DFT results

Task: estimate the HSE06 hybrid DFT result for missing O atom with Se added, near the boundary of amorphous SiO2 on amorphous InGaZnO4 (0.8 angstroms inside the InGaZnO4 (amorphous) from interface 1) (remark: one site in one model; this method missed its lab check).
Answer: isotropic Se-77 hyperfine coupling of the atom with the most spin (charge state +1) 131.5 MHz